Simulation summary

Q: What does r²SCAN+rVV10 give for the etch step (*O)Si(OH)3 + HF(g) → *OH + SiF(OH)3(g) (HF breaking the last Si-O back bond; once the site has reacted with 1 H2O) on SiO2(0001) (α-quartz, 9.7 geminal SiOH/nm²) (A_cell = 1.44 nm²)?
A: The change in supercell dipole along the outward surface normal, from the pre-reaction surface to the post-reaction surface free of gaseous products is -0.18 e Å.

Task: estimate the rev-vdW-DF2 result for the reaction Al(EtCp)(CH3)* → Al(CH3)* + (EtCp)* on Al/Ir-terminated IrAl(110).
Answer: breaking Al-C bond distance at the TS 2.48 Å, absolute value of the transition-state imaginary frequency, frozen slab 127 cm-1, Q_ads^TS (Bader, net) 0.67 e and ZPE difference between transition state and initial state -0.03 eV

Q: What does r²SCAN+rVV10 give for the reaction Hf(OtBu)4 → C16H35HfO4* + H* (by C-H scission; Hf(OtBu)4 = tetrakis(tert-butoxo)hafnium) on bare Pt(111) (1.67 nm² cell) (remark: its electronic state is in doubt)?
A: The partial charge of the reacting Pt atom at the transition state from Bader analysis is 0.02 e, the partial charge of the reacting C atom at the transition state from Bader analysis is -0.11 e and the partial charge of the reacting H atom at the transition state from Bader analysis is 0.10 e.

Q: What does RPBE + Boltzmann transport with electron-phonon scattering give for InBi (space group P4/nmm) (remark: the same calculation in r2SCAN missed its lab check on Hall coefficients for a constant mean free path; without dispersion, so weakly bound layers or chains may lie too far apart; the functionals disagree on the Hall coefficient's sign)?
A: The initial slope dρ_H/dB of the ordinary Hall resistivity for B ∥ a at 295 K (negative if electron-like) is 1.39 ×10⁻¹⁰ m³/C, the initial slope dρ_H/dB of the ordinary Hall resistivity at 295 K for B ∥ c (negative if electron-like) is -0.050 ×10⁻¹⁰ m³/C, the 295 K ordinary Hall coeff. (low field, avg. over directions, − for electrons, + for holes) is 0.912 ×10⁻¹⁰ m³/C and the lattice-scattering-limited Hall mobility at 295 K based on averages over directions is 2.3 cm²/Vs.

Q: What does rev-vdW-DF2 give for the reaction 3 IrCl(CO)3(g) + 13 SiH2I2(g) → Ir3Si5(s) + 13/2 SiI4(g) + 3/2 SiCl2(g) + 9 CO(g) + 13 H2(g) (remark: this method missed its lab check, putting depositions too far uphill)?
A: The ΔE_elec of reaction is -0.27 eV, the reaction Gibbs energy at 200 °C with all gaseous species at partial pressures of 1 bar is -8.06 eV, the reaction Gibbs energy at 300 °C with all gaseous species at partial pressures of 1 bar is -9.49 eV and the reaction Gibbs energy at 400 °C with all gaseous species at partial pressures of 1 bar is -10.93 eV.

Q: What does RPBE//rev-vdW-DF2 give for the reaction H2O* + O* → 2 OH* on Si-terminated tetragonal MoSi2(112) precovered with 14.5 O per nm² (slab cell with a surface area of 1.24 nm²) (remark: not checked against measurements; the surface itself rearranges; the layer rearranges into a lower form than its reference; the layer has a lower arrangement that the search missed; may include a further rebuilding of the surface)?
A: The reaction energy for separately adsorbed reactants and products is -0.07 eV.

Q: What does optB88-vdW//PBE0-D3(BJ) give for the gas-phase reaction Ru3F15 → 3 RuF5 (remark: not checked against measurements; a ground state's spin is unsure)?
A: The Δ_dissH(298 K) is 298.3 kJ/mol.

Task: estimate the r²SCAN-D4//ωB97X-D3(BJ) result for the gas-phase abstraction Cu(iPr-amd) + H → Cu(CH3CH(CH3)NC(CH2)NCH(CH3)CH3) + H2 (iPr-amd: N,N'-diisopropylacetamidinate) (remark: the same calculation in ωB97M-V missed its lab check on activation energies).
Answer: doublet TS enthalpy relative to isolated reactants (T = 298 K) -1.6 kJ/mol